## beta-Ga2O3, N(O)
r2SCAN, against HSE06's band edges results
donor ionisation energy (EC − ED): 2.80 eV
depth of the deepest N level: 1.38 eV
acceptor transition level relative to the valence band maximum: 3.02 eV

## ZrMoN2 (Pnma)
r²SCAN results
E_f: -1.28 eV/atom

## C (101) (Immm)
HSE06, as a correction to r2SCAN+rVV10 results
ionization potential from the HSE06 hybrid functional: 5.66 eV
hybrid-functional (HSE06) electron affinity at the most stable facet: 4.26 eV
experimental value: C (diamond, Fd-3m): electron affinity -1.3 eV (hydrogen-terminated surface); C70 (fullerite): ionisation energy 6.4 eV (UPS)

## Mg3ZnSe4 (P-43m)
HSE results
net spin moment: 0.00 μ_B/atom

## CuSbSe (301) (Pnma)
r2SCAN+rVV10 results
γ_surf: 0.47 J/m²

## ZrOSe (P2_13)
r2SCANh results
calculated bandgap: 2.98 eV

## Mg4TcIn8Sn3As16 (I-4m2)
r2SCAN+rVV10 results
E_f: -0.32 eV/atom

## Ba3Zr2O7 (I4/mmm)
HSE results
calculated minimum direct band gap: 4.86 eV

## Ca3Ti2O7 (Cmc21), (100) surface
r2SCAN+rVV10 results
γ_surf: 1.08 J/m²

## NiO (Fm-3m), (100) surface, slab: large
the study of adsorption in HSE06 (starting from r2SCAN's structures) results
OH adsorption energy (HSE06): 1.94 eV

## Ti2MoIr (Fm-3m)
r²SCAN results
remark: with most of the surface rearranged
average surface energy of the equilibrium crystal shape: 2.68 J/m²
Wulff shape flatness: 1
elongation of the Wulff polyhedron: 1
equilibrium crystal shape (ECS) sphericity Ψ: 0.97
energy of formation of a 5 nm nanocrystal: -0.368 eV/atom

## TaMnCo4 (F-43m), (111) surface
RPBE results
remark: on the Mn side of (111), O next to Mn, H to Co, Mn and Ta
DFT-RPBE H2O dissociation barrier starting from the gas-phase molecule: 0.32 eV
DFT-RPBE H2O dissociation barrier relative to the adsorbed molecule: 0.64 eV
DFT-RPBE transition state energy for dissociative chemisorption of H2O: 0.32 eV